{"compound": "SrAg2TiF8", "space_group": "No. 10", "method": "DFT-r2SCAN", "average phonon frequency of the Ag atoms [cm-1]": 82, "average phonon frequency of the Sr atoms [cm-1]": 117, "average phonon frequency of the Ti atoms [cm-1]": 347, "average phonon frequency of the F atoms [cm-1]": 268}
{"compound": "GaAl2Sb3", "space_group": "No. 9", "method": "r2SCAN+rVV10 and r2SCAN", "C46 [GPa]": -8.9}